Calculated properties

amorphous SiO2 with an OH coverage of 4.1 nm⁻², etch step (*O)2Si(OH)2 + H2O(g) → (*O)Si(OH)3 + *OH (H2O breaking the Si-O back bond, with a neighbouring group of the surface as the proton's relay), at a site where one Si atom starts bonded to O at 1.60, O at 1.63, O at 1.64, O at 1.64 Å, 1.45 nm² cell; rev-vdW-DF2//r²SCAN+rVV10 (remark: r2SCAN+rVV10 missed its lab check on barriers; a higher saddle may lie on the way; one patch of a glass that a learned potential made; one site of one small amorphous model; the surface is metastable, as it has a lower form); barrier height measured from the adsorbed state: 2.07 eV; transition state energy with respect to the separated reactants: 1.43 eV; Ea,rev: 1.57 eV
the reaction Ru(CH2C(CH)CH2)(cymene)* → Ru(cymene)* + CH2C(CH)CH2* on Ru(0001), cymene: p-cymene; rev-vdW-DF2; Ru-C bond length in the transition state (breaking bond): 2.78 Å; transition-state imaginary-mode wavenumber with immobile slab atoms, sign dropped: 79 cm^-1; Bader charge on the adsorbate in the transition state (net): -0.39 e; ZPE(TS) − ZPE(reactant state): -0.03 eV